interstitial hydrogen in amorphous indium tin oxide (In:Sn = 5:1); HISS + transition-state theory with r2SCAN prefactors (remark: a learned potential made the glass; the activation energy is too high, to judge by measurements on In-Ga-Zn oxides); standard deviation over samples of the activation energy of the defect's diffusivity (charge +1, 100 to 400 °C): 0.08 eV